Calculated properties

According to r²SCAN, CrNiP (Pnma) has a quadrupole coupling size (Ni) of 3.19 MHz, a highest NQR line (Ni) of 1.59 MHz, a field gradient Vzz (P) of 1.18 ×10²¹ V/m² and a field gradient's asymmetry (P) of 0.30.

According to r²SCAN, La3Pd3Au2 (P-62m) has a quadrupole coupling size (Pd) of 331 MHz and a highest NQR line (Pd) of 94.2 MHz.

According to r2SCAN+rVV10, RbBiGeS4 (P21/c) has a quadrupole coupling size (Bi) of 107 MHz, a highest NQR line (Bi) of 17.8 MHz, a field gradient Vzz (Ge) of 2.84 ×10²¹ V/m², a field gradient's asymmetry (Ge) of 0.87, a quadrupole coupling size (Ge) of 13.5 MHz and a highest NQR line (Ge) of 2.10 MHz.

According to r²SCAN, Fe3Co4Ge (P4/mmm) has a quadrupole coupling size (Ge) of 3.65 MHz and a highest NQR line (Ge) of 0.608 MHz.

According to r²SCAN, HfZrGa2 (Amm2) has a quadrupole coupling size (Zr) of 8.04 MHz and a highest NQR line (Zr) of 2.27 MHz.

At the r²SCAN level, La2Zn4GaAl3 (P-4m2) shows a quadrupole coupling size (Ga) of 23.5 MHz and a highest NQR line (Ga) of 11.7 MHz.

According to r2SCAN+rVV10, BaCaSnCl6 (P-31c) has a quadrupole coupling size (Ca) of 0.246 MHz, a highest NQR line (Ca) of 0.053 MHz, a field gradient Vzz (Sn) of 1.52 ×10²¹ V/m², a field gradient's asymmetry (Sn) of 0.00, a field gradient Vzz (Cl) of -4.70 ×10²¹ V/m² and a field gradient's asymmetry (Cl) of 0.89.

At the r²SCAN level, CuAl2-type Ta2Ni shows a quadrupole coupling size (Ni) of 12.1 MHz and a highest NQR line (Ni) of 6.04 MHz.

According to r²SCAN, CsLaPdO3 (C2/m) has a quadrupole coupling size (La) of 30.8 MHz and a highest NQR line (La) of 6.34 MHz.

At the r²SCAN level, Cu4As (I4/m) shows a quadrupole coupling size (As) of 22.6 MHz and a highest NQR line (As) of 11.3 MHz.

According to r²SCAN, CoZn4 (I4/m) has a quadrupole coupling size (Zn) of 10.5 MHz and a highest NQR line (Zn) of 2.83 MHz.

At the r²SCAN level, Ir2NbGa (I4/mmm) shows a quadrupole coupling size (Ga) of 13.0 MHz and a highest NQR line (Ga) of 6.51 MHz.

According to r²SCAN, Ca2Sc2Ge2O (I4/mmm) has a quadrupole coupling size (Sc) of 13.9 MHz, a highest NQR line (Sc) of 2.91 MHz, a field gradient Vzz (Ge) of -1.71 ×10²¹ V/m², a field gradient's asymmetry (Ge) of 0.00, a quadrupole coupling size (Ge) of 8.08 MHz and a highest NQR line (Ge) of 1.35 MHz.

At the r²SCAN level, Ca2Pt4Sn3Bi (P-4m2) shows a quadrupole coupling size (Bi) of 299 MHz and a highest NQR line (Bi) of 49.9 MHz.

According to r²SCAN, MgTi2Pt4Zn (R-3m) has a quadrupole coupling size (Ti) of 1.80 MHz, a highest NQR line (Ti) of 0.386 MHz, a field gradient Vzz (Zn) of -0.24 ×10²¹ V/m², a field gradient's asymmetry (Zn) of 0.00, a quadrupole coupling size (Zn) of 0.706 MHz and a highest NQR line (Zn) of 0.212 MHz.

According to r2SCAN+U, cubic NaWO3 has a quadrupole coupling size (O) of 1.95 MHz and a highest NQR line (O) of 0.585 MHz.

According to r²SCAN, ScMgGaAl (Pmmm) has a quadrupole coupling size (Mg) of 2.55 MHz, a highest NQR line (Mg) of 0.679 MHz, a field gradient Vzz (Ga) of 5.92 ×10²¹ V/m², a field gradient's asymmetry (Ga) of 0.82, a quadrupole coupling size (Ga) of 24.5 MHz and a highest NQR line (Ga) of 13.5 MHz.

According to r²SCAN, CrNi2Pt (P4/mmm) has a quadrupole coupling size (Ni) of 8.16 MHz and a highest NQR line (Ni) of 4.41 MHz.

At the r2SCAN+rVV10 level, RbMg4BiSb2 (P4/mmm) shows a quadrupole coupling size (Mg) of 8.46 MHz, a highest NQR line (Mg) of 2.49 MHz, a field gradient Vzz (Bi) of 6.45 ×10²¹ V/m², a field gradient's asymmetry (Bi) of 0.00, a quadrupole coupling size (Bi) of 65.8 MHz and a highest NQR line (Bi) of 11.0 MHz.

At the r²SCAN level, Au9Ga2Bi (P6/mmm) shows a quadrupole coupling size (Bi) of 40.1 MHz and a highest NQR line (Bi) of 6.68 MHz.

According to r2SCAN+rVV10, KNbS4 (C2/c) has a quadrupole coupling size (Nb) of 59.0 MHz and a highest NQR line (Nb) of 9.08 MHz.

According to r²SCAN, NaLiCu2O4 (Cm) has a quadrupole coupling size (Li) of 0.193 MHz and a highest NQR line (Li) of 0.108 MHz.

At the r²SCAN level, K2Na2Nd4Nb2O13 (C2/c) shows a quadrupole coupling size (Na) of 1.61 MHz, a highest NQR line (Na) of 0.806 MHz, a field gradient Vzz (Nb) of 9.07 ×10²¹ V/m², a field gradient's asymmetry (Nb) of 0.77, a quadrupole coupling size (Nb) of 70.2 MHz and a highest NQR line (Nb) of 11.1 MHz.

At the r2SCAN+rVV10 level, C4H4MnN8O2 (P21/c) shows a quadrupole coupling size (O) of 15.8 MHz and a highest NQR line (O) of 4.51 MHz.